1. substitutional silicon (Si_Hf) near the interface in an amorphous HfO$_2$-on-InGaZn$_4$O$_7$ stack, both layers amorphous, z = 1.0 Å into a-HfO$_2$ (z = 0 at interface 1), bonding neighbors: 7 O: HISS (remark: one site in one model; shallow levels aren't counted; includes a wider rearrangement of the stack) charge state stable throughout the band gap of amorphous InGaZn$_4$O$_7$ 0.00 e